Computed values

crystal	theory	remark	rate per path of descending the step by a hop (25 °C) [s⁻¹]	rate per path of descending the step by a hop (100 °C) [s⁻¹]	rate per path of descending the step by a hop (250 °C) [s⁻¹]	rate per path of descending the step by a hop (400 °C) [s⁻¹]
lone Co adatom on stepped Cu(111) at the B step (triangular microfacet)	transition-state theory on r2SCAN+rVV10	this method missed its lab check on barriers	97	12000	2.8e+06	6e+07